Compound  System  Theory  Remark  Emission FWHM at 0 K for hole capture in charge state -2 [eV]
cubic diamond (carbon)  H<sub>i</sub>-B<sub>C</sub> associate, spin magnetic moments of 1 and 0 μB in charge states -1 and -2, respectively  DFT (r2SCAN)  the pair isn't bound at some charges; one charge would lose its carrier to a band; such values missed their lab check  0.27